Calculated properties

| Crystal | Space group | Case | Functional | Remark | CBM depth below vacuum [eV] | experiment |
|---|---|---|---|---|---|---|
| Zr$_{3}$S$_{2}$Se$_{3}$Te | Cm | 2D slab, N = 2 layers | r²SCAN+D3(BJ) | - | 5.15 | - |
| InAlPAs(100) surface | Pmn2$_{1}$ | 6.1 Å slab | WC | - | 4.72 | - |
| AlN | P42/mnm | (110) surface, 16.8 Å film | r2SCAN meta-GGA | - | 2.99 | AlN (phase not stated): electron affinity = 1.9 eV (clean surface, approximate) |
| LiTlZnSe2 | C2/m | (010) surface, 4.1 Å film | HSE12+SOC | - | 2.52 | - |
| MgMn$_{2}$O$_{8}$ | P$\bar{3}$m1 | 2D slab, N = 2 layers | r²SCAN+D3(BJ) | - | 6.79 | - |
| Ca3N2 | P-3m1 | (10-11) surface, 17.8 Å film | WC | - | 1.46 | - |
| CaPb2Te3 | Immm | (010) surface, 6.4 Å film | DFT-LDA | - | 3.59 | - |
| Y$_{2}$PdAs$_{2}$(11$\bar{2}$0) surface | P6$_{3}$mc | 8.5 Å slab | HSE06 hybrid DFT | doubtful: this k-mesh is coarse for a metal | 3.44 | - |